Compound & Symmetry & Case & Theory & Total magnetic moment per cell [μB] & Largest single-site spin moment (m$_{max}$) [μB] \\
\hline
rutile (titanium dioxide) & - & neutral V$_{Ti}$, 48-atom cell & RPBE & 2.028 & 0.790 \\
LiF2H & R-3m & S substituting for F, 1 in 16 & DFT-r2SCAN & 1 & 0.551 \\